Simulation summary

crystal & case & theory & remark & result \\
\hline
β-Si3N4(0001) with 6.0 NH2 and 6.0 NH per nm² & etch step (*N)2(*NH)Si(CH3) + HCl(g) → (*N)2(*NH)SiCl + CH4(g) (HCl replacing CH3), 1.50 nm² cell & transition-state theory on RPBE//r2SCAN+rVV10 & r2SCAN+rVV10 missed its lab check on barriers; a higher saddle may lie on the way; a proton is already shared or passed in the adsorbed state; the saddle may be that of another motion; this method's largest rise lies between other states & log10 of the rate constant in s⁻¹ for reaction from the adsorbed state at 25 °C -15.2; log10 of the rate constant in s⁻¹ for reaction from the adsorbed state at 250 °C -2.5; log10 of the rate constant in s⁻¹ for reaction from the adsorbed state at 600 °C 4.3 \\
α-cristobalite SiO$_2$(101) surface with 4.9 single silanol groups/nm² & reaction O-SiH(OH)2* + H2O → O-Si(OH)3* + H2 (co-reactant's ligand exchange; following O-H* + SiH(NMe2)3 → O-SiH(NMe2)2* + HNMe2 and then O-SiH(NMe2)2* + H2O → O-SiH(NMe2)(OH)* + HNMe2 and then O-SiH(NMe2)(OH)* + H2O → O-SiH(OH)2* + HNMe2; the grafted Si is bonded to one O of the surface), periodic cell with a 1.63 nm² cross section & transition-state theory on HSE06-D3(BJ)//r2SCAN+rVV10 with a ωB97M-V cluster correction & r2SCAN+rVV10 missed its lab check on barriers; a higher saddle may lie on the way & log10 of the rate constant (s⁻¹) for reaction from the adsorbed state at 300 °C -3.8; log10 of the rate constant (s⁻¹) for reaction from the adsorbed state at 400 °C -1.4 \\